{"compound": "adsorbed SiH3Cl on tetragonal MoSi2(112) (Si termination, 5.6 I/nm² preadsorbed)", "system": "lateral cell area: 1.24 nm²", "method": "rev-vdW-DF2", "remark": "this method missed its lab check on clean surfaces; the surface itself rearranges", "ΔE_ads (negative for stable adsorption) [eV]": -0.21, "ΔΔE_ads vs. clean surface (positive = weaker binding) [eV]": 0.13}
{"compound": "MoO2Cl2 on clean sphalerite-structure ZnS(110)", "system": "undissociated, 0.82 molecules/nm²", "method": "RPBE-D3//r²SCAN+rVV10", "remark": "the same calculation in r2SCAN+rVV10 missed its lab check", "binding energy to the surface (negative if bound) [eV]": -1.04}
{"compound": "NH3 on Mo(110) in the presence of preadsorbed acac (1.7 ligands/nm²)", "system": "1.75 nm² cell, acac: acetylacetonate", "method": "optB88-vdW//rev-vdW-DF2", "remark": "the same calculation in rev-vdW-DF2 missed its lab check on clean surfaces; the search may have missed a lower arrangement of the layer", "ΔE_ads (negative for stable adsorption) [eV]": -0.93}
{"compound": "CH3 adsorbed on Ni-terminated δ-Ni2Si(100) (axes b < a < c) precovered with 7.6 CH3 per nm²", "system": "lateral cell area: 1.05 nm²", "method": "rev-vdW-DF2", "remark": "this method missed its lab check on clean surfaces; the layer rearranges into a higher form than its reference, and a lower one may exist; the search may have missed a lower arrangement of the layer", "ΔE_ads (negative for stable adsorption) [eV]": -0.92, "ΔΔE_ads vs. clean surface (positive = weaker binding) [eV]": 1.26}
{"compound": "Al(CH3)2Cl adsorbed at Al/Ni-terminated NiAl(110) with 2.4 nm⁻² of pre-adsorbed dmap", "system": "1.64 nm² cell, dmap: 1-dimethylamino-2-propoxide", "method": "RPBE//rev-vdW-DF2", "remark": "the same calculation in rev-vdW-DF2 missed its lab check on clean surfaces; the layer has a lower arrangement that the search missed", "ΔE_ads (negative for stable adsorption) [eV]": 0.05}
{"compound": "MoBr4/Mo3Si(110) (Si-terminated, Si precoverage 17.7 nm⁻²)", "system": "lateral cell area: 1.35 nm²", "method": "optB88-vdW//rev-vdW-DF2", "remark": "the same calculation in rev-vdW-DF2 missed its lab check on clean surfaces; the surface itself rearranges; the search may have missed a lower arrangement of the layer", "ΔE_ads (negative for stable adsorption) [eV]": -2.79}
{"compound": "HI/Si-terminated NbSi2(10-12) with an I precoverage of 5.2 nm⁻²", "system": "lateral cell area: 1.53 nm²", "method": "rev-vdW-DF2", "remark": "this method missed its lab check on clean surfaces", "ΔE_ads (negative for stable adsorption) [eV]": -0.55, "ΔΔE_ads vs. clean surface (positive = weaker binding) [eV]": -0.17}
{"compound": "CH3NC(CH3)NCH2 adsorbed on Ru(10-15) precovered with 23.6 B per nm²", "system": "1.35 nm² cell", "method": "r²SCAN+rVV10//rev-vdW-DF2", "remark": "the same calculation in rev-vdW-DF2 missed its lab check on clean surfaces; the surface itself rearranges; the search may have missed a lower arrangement of the layer", "ΔE_ads (negative for stable adsorption) [eV]": -5.33, "ΔΔE_ads vs. clean surface (positive = weaker binding) [eV]": -1.21}
{"compound": "O-precovered Rh(211) (7.5 O per nm²) with adsorbed O2", "system": "lateral cell area: 1.07 nm²", "method": "RPBE//rev-vdW-DF2", "remark": "the same calculation in rev-vdW-DF2 missed its lab check on clean surfaces; an adsorbed state may be short-lived", "ΔE_ads (negative for stable adsorption) [eV]": -0.64}
{"compound": "SiMe3(NHSiMe3) adsorbed on bare TiN(111), ending in Ti", "system": "coverage 0.68 per nm², intact", "method": "rev-vdW-DF2", "remark": "the same calculation in r2SCAN+rVV10 missed its lab check; at best metastable, as a reacted form is lower in r2SCAN+rVV10", "binding energy to the surface (negative if bound) [eV]": -1.03}
{"compound": "Co(CO)3(NO) adsorbate on the CoAl(110) slab with mixed Al–Co termination and a pre-existing adlayer of 4.4 CH3 units per nm²", "system": "lateral cell area: 0.91 nm²", "method": "optB88-vdW//rev-vdW-DF2", "remark": "the same calculation in rev-vdW-DF2 missed its lab check on clean surfaces; the layer rearranges into a higher form than its reference, and a lower one may exist", "ΔE_ads (negative for stable adsorption) [eV]": -2.64}
{"compound": "dicobalt hexacarbonyl tert-butylacetylene adsorbed on fluorinated bixbyite Y2O3(111), with 3.1 bridging F per nm²", "system": "undissociated, 0.52 molecules/nm²", "method": "HSE06-D3//r²SCAN+rVV10", "remark": "not checked against measurements; a bond of the surface opens", "binding energy to the surface (negative if bound) [eV]": -1.77}
{"compound": "SiI2 adsorbed on Si-terminated TaSi2(10-12) precovered with 15.7 Si per nm²", "system": "1.53 nm² cell", "method": "r²SCAN+rVV10//rev-vdW-DF2", "remark": "the same calculation in rev-vdW-DF2 missed its lab check on clean surfaces; the surface itself rearranges; the layer rearranges into a lower form than its reference; the layer is metastable", "ΔE_ads (negative for stable adsorption) [eV]": -2.74}
{"compound": "RhF4* on Al/Rh-terminated RhAl(110) precovered with 7.9 C*/nm²", "system": "lateral cell area: 1.01 nm²", "method": "optB88-vdW//rev-vdW-DF2", "remark": "the same calculation in rev-vdW-DF2 missed its lab check on clean surfaces; the surface itself rearranges; the layer rearranges into a lower form than its reference; the layer has a lower arrangement that the search missed; may include a further rebuilding of the surface; the layer is metastable", "ΔE_ads (negative for stable adsorption) [eV]": -9.24, "ΔΔE_ads vs. clean surface (positive = weaker binding) [eV]": -2.37}
{"compound": "N2H4 adsorbed on fluorinated anatase TiO2(101), with 5.2 terminal F and 5.2 bridging F per nm²", "system": "undissociated, 0.86 molecules/nm²", "method": "rev-vdW-DF2//r²SCAN+rVV10", "remark": "not checked against measurements", "binding energy to the surface (negative if bound) [eV]": -0.90}
{"compound": "acetylacetone (enol) adsorbed on GaN(0001), with three Cl for every four top Ga atoms", "system": "undissociated, 0.95 molecules/nm²", "method": "ωB97M-V//r²SCAN+rVV10", "remark": "not checked against measurements; the slab has an unscreened polarization field", "binding energy to the surface (negative if bound) [eV]": -0.55}
{"compound": "SiH4 on PtSi(011) (axes b < a < c), Si termination, precovered with 15.8 Si per nm²", "system": "lateral cell area: 1.58 nm²", "method": "RPBE//rev-vdW-DF2", "remark": "the same calculation in rev-vdW-DF2 missed its lab check on clean surfaces; the search may have missed a lower arrangement of the layer", "ΔE_ads (negative for stable adsorption) [eV]": 0.13, "ΔΔE_ads vs. clean surface (positive = weaker binding) [eV]": 0.01}
{"compound": "iPrOH adsorbed on α-cristobalite SiO2(101) with 4.9 F per nm²", "system": "undissociated, 0.61 molecules/nm²", "method": "ωB97M-V//r²SCAN+rVV10", "remark": "not checked against measurements", "binding energy to the surface (negative if bound) [eV]": -0.55}
{"compound": "Ru(acac)2(CO)2 adsorbed on Al-terminated RuAl(100) precovered with 1.9 acac per nm²", "system": "1.61 nm² cell, acac: acetylacetonate", "method": "optB88-vdW//rev-vdW-DF2", "remark": "the same calculation in rev-vdW-DF2 missed its lab check on clean surfaces; an adsorbed state may be short-lived", "ΔE_ads (negative for stable adsorption) [eV]": -4.36}
{"compound": "Ti(NMe2)4 adsorbed on bare β-Si3N4(0001)", "system": "undissociated, 0.67 molecules/nm²", "method": "r²SCAN+rVV10", "remark": "not checked against measurements; the surface is metastable, as it has a lower form; at best metastable, as a reacted form is lower in r2SCAN+rVV10", "binding energy to the surface (negative if bound) [eV]": -5.85}
{"compound": "atomic N adsorbed on 4H-SiC(000-1), with one H on each top C atom", "system": "coverage of 1.02 nm⁻²", "method": "HSE06-D3//r²SCAN+rVV10", "remark": "not checked against measurements; a bond of the surface opens", "binding energy to the surface (negative if bound) [eV]": -2.23, "E_ads (vs. ½ N2) [eV]": 2.68}
{"compound": "SiH2I2 on tetragonal WSi2(112), Si-terminated, precovered with CH (6.4 nm⁻²)", "system": "lateral cell area: 1.24 nm²", "method": "rev-vdW-DF2", "remark": "this method missed its lab check on clean surfaces; the surface itself rearranges", "ΔE_ads (negative for stable adsorption) [eV]": -0.61, "ΔΔE_ads vs. clean surface (positive = weaker binding) [eV]": 0.02}
{"compound": "SiH2Cl2 surface species on the silicon termination of C54-TiSi2(111) with CH3 preadsorbed at an areal density of 10.3 nm⁻²", "system": "lateral cell area: 1.36 nm²", "method": "optB88-vdW//rev-vdW-DF2", "remark": "the same calculation in rev-vdW-DF2 missed its lab check on clean surfaces; the surface itself rearranges; the layer rearranges into a lower form than its reference; an adsorbed state may be short-lived; the layer has a lower arrangement that the search missed; may include a further rebuilding of the surface", "ΔE_ads (negative for stable adsorption) [eV]": -0.37}
{"compound": "B2H6-adsorbed hydroxylated m-HfO2 (001) surface, 7.6 bridging OH groups/nm²", "system": "undissociated, 0.95 molecules/nm²", "method": "rev-vdW-DF2//r²SCAN+rVV10", "remark": "not checked against measurements; at best metastable, as a reacted form is lower in r2SCAN+rVV10", "binding energy to the surface (negative if bound) [eV]": -0.35}
{"compound": "CH3OH adsorbed on the Ir(211) surface with 1.6 preadsorbed EtCp ligands per nm²", "system": "lateral cell area: 1.82 nm²", "method": "r²SCAN+rVV10//rev-vdW-DF2", "remark": "the same calculation in rev-vdW-DF2 missed its lab check on clean surfaces", "ΔE_ads (negative for stable adsorption) [eV]": -0.94}
{"compound": "Zr(NEtMe)4 adsorbed on bare In0.5Ga0.5As(110)", "system": "undissociated, 0.51 molecules/nm²", "method": "rev-vdW-DF2//r²SCAN+rVV10", "remark": "the same calculation in r2SCAN+rVV10 missed its lab check; the alloy is an ordered stand-in", "binding energy to the surface (negative if bound) [eV]": -1.52}
{"compound": "RuO4 on mono-F-terminated Si(100)-(2×1), both dimer atoms carrying one F each", "system": "undissociated, 0.85 molecules/nm²", "method": "r²SCAN+rVV10", "remark": "not checked against measurements; at best metastable, as a reacted form is lower in r2SCAN+rVV10", "binding energy to the surface (negative if bound) [eV]": -0.56}
{"compound": "HBr adsorbed on AlN(10-10) with one NH2 on each top Al and one H on each top N", "system": "undissociated, 1.08 molecules/nm²", "method": "RPBE-D3//r²SCAN+rVV10", "remark": "not checked against measurements; at best metastable, as a reacted form is lower in r2SCAN+rVV10", "binding energy to the surface (negative if bound) [eV]": -0.25}
{"compound": "SiH3CH3 adsorbed on Co/Si-terminated CoSi(100) precovered with 4.3 PF3 per nm²", "system": "1.17 nm² cell", "method": "optB88-vdW//rev-vdW-DF2", "remark": "the same calculation in rev-vdW-DF2 missed its lab check on clean surfaces", "ΔE_ads (negative for stable adsorption) [eV]": -1.16}
{"compound": "CH4 adsorbate on chlorinated α-Al2O3(0001) with σ(terminal Cl) = 5.1 nm⁻² and σ(bridging OH) = 5.1 nm⁻²", "system": "undissociated, 0.73 molecules/nm²", "method": "ωB97M-V//r²SCAN+rVV10", "remark": "not checked against measurements", "binding energy to the surface (negative if bound) [eV]": -0.09}
{"compound": "HCl adsorbed on Si-terminated NiSi2(111) precovered with 10.4 Si per nm²", "system": "1.15 nm² cell", "method": "rev-vdW-DF2", "remark": "this method missed its lab check on clean surfaces", "ΔE_ads (negative for stable adsorption) [eV]": -0.40, "ΔΔE_ads vs. clean surface (positive = weaker binding) [eV]": -0.21}
{"compound": "adsorbed SiHCl3 on the silicon-terminated (111) surface of CoSi2 already bearing 1.8 PF3 per square nanometer", "system": "lateral cell area: 1.12 nm²", "method": "rev-vdW-DF2", "remark": "this method missed its lab check on clean surfaces", "ΔE_ads (negative for stable adsorption) [eV]": -0.48, "ΔΔE_ads vs. clean surface (positive = weaker binding) [eV]": -0.09}